isolated Re adatom on Rh(110) by PBEsol (remark: the adatom is metastable, as it's lower once it enters or rearranges the surface) → energy change on exchange with a surface atom -0.980 eV
the reaction Ru(CO)5* → Ru(CO)4* + CO* on Ru(0001) precovered with 7.5 NH per nm², 1.59 nm² cell by harmonic transition-state theory on r²SCAN+rVV10//rev-vdW-DF2 (remark: the same calculation in rev-vdW-DF2 missed its lab check on clean surfaces' barriers; the layer has a lower arrangement that the search missed; any barrier to entering the layer is left out; may be too fast, as any rise to the separated fragments isn't counted) → log10 of the reaction probability per collision from the gas (300 °C, if the layer doesn't block it) 0.0